* amorphous HfO<sub>2</sub> with 6.7 OH/nm², dimethylbis(methylcyclopentadienyl)hafnium adsorbed on a full inhibitor layer of butanethiol (bound by BuSH + OH* → C4H9S* + H2O; 3.3 per nm²), surface cell area 1.19 nm²: transition-state theory on optB88-vdW//r²SCAN+rVV10 (remark: not checked against measurements; one patch of a glass that a learned potential made; with estimated vibrations) activation energy of non-dissociative desorption at 250 °C (Arrhenius) 0.97 eV, log10[k<sub>des</sub>,mol (s⁻¹)] at 150 °C 6.7, log10[k<sub>des</sub>,mol (s⁻¹)] at 250 °C 9.0, log10[k<sub>des</sub>,mol (s⁻¹)] at 350 °C 10.5
* amorphous TiO<sub>2</sub> with 4.1 OH/nm², tetraisopropoxohafnium adsorbed, surface cell area 1.46 nm²: transition-state theory on rev-vdW-DF2//r²SCAN+rVV10 (remark: not checked against measurements; one patch of a glass that a learned potential made) activation energy of non-dissociative desorption at 250 °C (Arrhenius) 2.33 eV, log10[k<sub>des</sub>,mol (s⁻¹)] at 150 °C -4.3, log10[k<sub>des</sub>,mol (s⁻¹)] at 250 °C 1.0, log10[k<sub>des</sub>,mol (s⁻¹)] at 350 °C 4.6, log10[k<sub>des</sub>,mol (s⁻¹)] at 450 °C 7.2
* bare (100) face of TiN, MoO2Cl2 adsorbed on a full inhibitor layer of acetylacetone (enol) (bound by Hacac → C5H7O2* + ½ H2; 3.4 per nm²), surface cell area 1.78 nm²: transition-state theory on optB88-vdW//r²SCAN+rVV10 (remark: not checked against measurements; the adsorbed precursor is ionized, so this holds only at about one per cell; with estimated vibrations) activation energy of non-dissociative desorption at 400 °C (Arrhenius) 0.92 eV, log10[k<sub>des</sub>,mol (s⁻¹)] at 250 °C 7.5, log10[k<sub>des</sub>,mol (s⁻¹)] at 400 °C 9.5, log10[k<sub>des</sub>,mol (s⁻¹)] at 550 °C 10.8
* hydroxylated m-ZrO<sub>2</sub>(-111) surface (4.5 bridging OH/nm²), Hf(NO3)4 adsorbed, surface cell area 1.33 nm²: transition-state theory on HSE06-D3(BJ)//r²SCAN+rVV10 (remark: not checked against measurements; includes a rearrangement of the surface; the adsorbed molecule has a nearly broken bond) activation energy of non-dissociative desorption at 250 °C (Arrhenius) 3.73 eV, log10[k<sub>des</sub>,mol (s⁻¹)] at 150 °C -24.6, log10[k<sub>des</sub>,mol (s⁻¹)] at 250 °C -16.1, log10[k<sub>des</sub>,mol (s⁻¹)] at 350 °C -10.3, log10[k<sub>des</sub>,mol (s⁻¹)] at 450 °C -6.2
* β-Si<sub>3</sub>N<sub>4</sub>(0001) surface with OH and NH densities of 6.0 and 6.0 nm⁻², respectively, HfCl4 adsorbed on a full inhibitor layer of bis(dimethylamino)dimethylsilane (bound by SiMe2(NMe2)2 + H* → SiC4H12N* + C2H7N; 2.0 per nm²), less one molecule per cell,, surface cell area 1.50 nm²: transition-state theory on HSE06-D3(BJ)//r²SCAN+rVV10 (remark: not checked against measurements; the slab has a lower form; with estimated vibrations) activation energy of non-dissociative desorption at 250 °C (Arrhenius) 1.85 eV, log10[k<sub>des</sub>,mol (s⁻¹)] at 150 °C -3.9, log10[k<sub>des</sub>,mol (s⁻¹)] at 250 °C 0.3, log10[k<sub>des</sub>,mol (s⁻¹)] at 350 °C 3.1
* bare molybdenum(110), trimethylgallium adsorbed on a full inhibitor layer of aniline (bound by aniline → C6H6N* + ½ H2; 2.6 per nm²), less one molecule per cell,, surface cell area 1.54 nm²: transition-state theory on rev-vdW-DF2//r²SCAN+rVV10 (remark: not checked against measurements; with estimated vibrations) activation energy of non-dissociative desorption at 250 °C (Arrhenius) 1.64 eV, log10[k<sub>des</sub>,mol (s⁻¹)] at 150 °C -1.2, log10[k<sub>des</sub>,mol (s⁻¹)] at 250 °C 2.6, log10[k<sub>des</sub>,mol (s⁻¹)] at 350 °C 5.1
* bare tungsten(110), tetrakis(ethylmethylamido)hafnium adsorbed on a full inhibitor layer of butanal (bound by butanal → C4H7O* + ½ H2; 4.0 per nm²), less one molecule per cell,, surface cell area 1.48 nm²: transition-state theory on r²SCAN+rVV10 (remark: not checked against measurements; with estimated vibrations) activation energy of non-dissociative desorption at 250 °C (Arrhenius) 1.00 eV, log₁₀ of the Arrhenius prefactor for desorption of the intact molecule, in s⁻¹, at 250 °C 20.4, log10[k<sub>des</sub>,mol (s⁻¹)] at 150 °C 8.5, log10[k<sub>des</sub>,mol (s⁻¹)] at 250 °C 10.8, log10[k<sub>des</sub>,mol (s⁻¹)] at 350 °C 12.3
* amorphous SiO2 with 4.1 OH per nm², (dimethylamino)dimethyl(octyl)silane adsorbed, 2.90 nm² cell: transition-state theory on ωB97M-V//r²SCAN+rVV10 (remark: not checked against measurements; crowded by its periodic images; one patch of a glass that a learned potential made; the slab has a lower form) activation energy of non-dissociative desorption at 250 °C (Arrhenius) 1.26 eV, log10[k<sub>des</sub>,mol (s⁻¹)] at 150 °C 5.0, log10[k<sub>des</sub>,mol (s⁻¹)] at 250 °C 7.9, log10[k<sub>des</sub>,mol (s⁻¹)] at 350 °C 9.8, log10[k<sub>des</sub>,mol (s⁻¹)] at 450 °C 11.2
* bare copper(111), HfCl4 adsorbed on a full inhibitor layer of acetic acid (bound by AcOH → C2H3O2* + ½ H2; 6.7 per nm²), surface cell area 1.48 nm²: transition-state theory on r²SCAN+rVV10 (remark: not checked against measurements; the inhibitors move aside, over an unknown barrier; with estimated vibrations) activation energy of non-dissociative desorption at 250 °C (Arrhenius) 0.94 eV, log₁₀ of the Arrhenius prefactor for desorption of the intact molecule, in s⁻¹, at 250 °C 16.0, log10[k<sub>des</sub>,mol (s⁻¹)] at 150 °C 4.7, log10[k<sub>des</sub>,mol (s⁻¹)] at 250 °C 6.9, log10[k<sub>des</sub>,mol (s⁻¹)] at 350 °C 8.3
* bare (001) face of TiSi<sub>2</sub> in the C54 structure (Strukturbericht notation), butanal adsorbed, surface cell area 1.57 nm²: transition-state theory on optB88-vdW//r²SCAN+rVV10 (remark: not checked against measurements; the adsorbed molecule has a nearly broken bond; the slab has a lower form) activation energy of non-dissociative desorption at 250 °C (Arrhenius) 2.24 eV, log10[k<sub>des</sub>,mol (s⁻¹)] at 150 °C -7.9, log10[k<sub>des</sub>,mol (s⁻¹)] at 250 °C -2.8, log10[k<sub>des</sub>,mol (s⁻¹)] at 350 °C 0.7, log10[k<sub>des</sub>,mol (s⁻¹)] at 450 °C 3.1
* bare ruthenium(0001), WCl5 adsorbed, surface cell area 1.01 nm²: transition-state theory on optB88-vdW//r²SCAN+rVV10 (remark: not checked against measurements) activation energy of non-dissociative desorption at 250 °C (Arrhenius) 4.48 eV, log10[k<sub>des</sub>,mol (s⁻¹)] at 150 °C -34.8, log10[k<sub>des</sub>,mol (s⁻¹)] at 250 °C -24.5, log10[k<sub>des</sub>,mol (s⁻¹)] at 350 °C -17.6, log10[k<sub>des</sub>,mol (s⁻¹)] at 450 °C -12.7
* bare NiSi(010), in the setting Pnma, whose b is the shortest axis, MoCl5 adsorbed on a full inhibitor layer of aniline (bound by aniline → C6H6N* + H*; 2.7 per nm²), less one molecule per cell,, 1.13 nm² cell: transition-state theory on optB88-vdW//r²SCAN+rVV10 (remark: not checked against measurements; the slab has a lower form; with estimated vibrations) activation energy of non-dissociative desorption at 400 °C (Arrhenius) 2.74 eV, log10[k<sub>des</sub>,mol (s⁻¹)] at 250 °C -8.9, log10[k<sub>des</sub>,mol (s⁻¹)] at 400 °C -3.0, log10[k<sub>des</sub>,mol (s⁻¹)] at 550 °C 0.7
* amorphous Al<sub>2</sub>O<sub>3</sub> with 7.2 OH/nm², bis(ethylbenzene)molybdenum adsorbed on a full inhibitor layer of acetylacetone (enol) (bound by Hacac + OH* → C5H7O2* + H2O; 3.6 per nm²), surface cell area 1.11 nm²: transition-state theory on HSE06-D3(BJ)//r²SCAN+rVV10 (remark: not checked against measurements; crowded by its periodic images; one patch of a glass that a learned potential made; the slab has a lower form; with estimated vibrations) activation energy of non-dissociative desorption at 250 °C (Arrhenius) 0.77 eV, log10[k<sub>des</sub>,mol (s⁻¹)] at 150 °C 9.3, log10[k<sub>des</sub>,mol (s⁻¹)] at 250 °C 11.1, log10[k<sub>des</sub>,mol (s⁻¹)] at 350 °C 12.2
* Si0.5Ge0.5(100), with OH on each dimer's Si and H on its Ge, on alternate sides of the row, aniline adsorbed, surface cell area 1.22 nm²: transition-state theory on ωB97M-V//r²SCAN+rVV10 (remark: not checked against measurements; one random arrangement of the alloy) activation energy of non-dissociative desorption at 250 °C (Arrhenius) 0.68 eV, log10[k<sub>des</sub>,mol (s⁻¹)] at 150 °C 9.4, log10[k<sub>des</sub>,mol (s⁻¹)] at 250 °C 11.0, log10[k<sub>des</sub>,mol (s⁻¹)] at 350 °C 12.0, log10[k<sub>des</sub>,mol (s⁻¹)] at 450 °C 12.8
* amorphous MoO3 with 4.1 OH per nm² (a model of molybdenum's native oxide), tetrakis(dimethylamido)hafnium adsorbed on a full inhibitor layer of acetic acid (bound by AcOH + OH* → C2H3O2* + H2O; 4.1 per nm²), less one molecule per cell,, 1.46 nm² cell: transition-state theory on r²SCAN+rVV10 (remark: not checked against measurements; a structure isn't fully relaxed; its electronic state is in doubt; one patch of a glass that a learned potential made; the reference layer relaxed to a lower form; with estimated vibrations) activation energy of non-dissociative desorption at 250 °C (Arrhenius) 1.72 eV, log₁₀ of the Arrhenius prefactor for desorption of the intact molecule, in s⁻¹, at 250 °C 20.4, log10[k<sub>des</sub>,mol (s⁻¹)] at 150 °C -0.1, log10[k<sub>des</sub>,mol (s⁻¹)] at 250 °C 3.9, log10[k<sub>des</sub>,mol (s⁻¹)] at 350 °C 6.5
* amorphous Ta2O5 with 4.7 OH per nm², tricarbonyl(trimethylenemethane)ruthenium adsorbed on a full inhibitor layer of aniline (bound by aniline + OH* → C6H6N* + H2O; 3.9 per nm²), less one molecule per cell,, 1.27 nm² cell: transition-state theory on HSE06-D3(BJ)//r²SCAN+rVV10 (remark: not checked against measurements; one patch of a glass that a learned potential made; the slab has a lower form; with estimated vibrations) activation energy of non-dissociative desorption at 250 °C (Arrhenius) 0.54 eV, log10[k<sub>des</sub>,mol (s⁻¹)] at 150 °C 11.1, log10[k<sub>des</sub>,mol (s⁻¹)] at 250 °C 12.4
* bare platinum(111), tricarbonyl(trimethylenemethane)ruthenium adsorbed, surface cell area 1.07 nm²: transition-state theory on r²SCAN+rVV10 (remark: its electronic state is in doubt; the adsorbed molecule has a nearly broken bond) activation energy of non-dissociative desorption at 250 °C (Arrhenius) 3.91 eV, log₁₀ of the Arrhenius prefactor for desorption of the intact molecule, in s⁻¹, at 250 °C 19.2, log10[k<sub>des</sub>,mol (s⁻¹)] at 150 °C -27.4, log10[k<sub>des</sub>,mol (s⁻¹)] at 250 °C -18.4, log10[k<sub>des</sub>,mol (s⁻¹)] at 350 °C -12.4, log10[k<sub>des</sub>,mol (s⁻¹)] at 450 °C -8.1
* bare cobalt(0001), MoO2Cl2 adsorbed on a full inhibitor layer of (dimethylamino)trimethylsilane (bound by SiMe3(NMe2) → SiC5H14N* + ½ H2; 2.0 per nm²), less one molecule per cell,, surface cell area 1.47 nm²: transition-state theory on r²SCAN+rVV10 (remark: not checked against measurements; with estimated vibrations) activation energy of non-dissociative desorption at 400 °C (Arrhenius) 2.71 eV, log₁₀ of the Arrhenius prefactor for desorption of the intact molecule, in s⁻¹, at 400 °C 17.2, log10[k<sub>des</sub>,mol (s⁻¹)] at 250 °C -8.9, log10[k<sub>des</sub>,mol (s⁻¹)] at 400 °C -3.0, log10[k<sub>des</sub>,mol (s⁻¹)] at 550 °C 0.6